Compound	System	Functional	Remark	Lower limit of log10 of the uptake rate on oxidised W over that on SiO2 (150 °C)	Lower limit of log10 of the uptake rate on oxidised W over that on SiO2 (250 °C)	Upper limit of log10 of the uptake rate on oxidised W over that on SiO2 (150 °C)	Upper limit of log10 of the uptake rate on oxidised W over that on SiO2 (250 °C)
amorphous WO3 with 4.1 OH per nm² (a model of tungsten's native oxide) versus amorphous SiO2 with 4.1 OH per nm²	initial uptake of bis(cyclopentadienyl)dihydridomolybdenum with no inhibitor, precursor at 10 Pa	transition-state theory on optB88-vdW//r2SCAN+rVV10 (no better than guessing on published processes)	r2SCAN+rVV10 missed its lab check on sticking probabilities; first steps on ideal surfaces, not a film's selectivity; one patch of a glass that a learned potential made; the limits are for a further step that takes 1 s or no time; the slab has a lower form; this approach missed its lab check on selectivity; uptake on SiO2 may be too high	-3.6	-1.7	2.9	0.4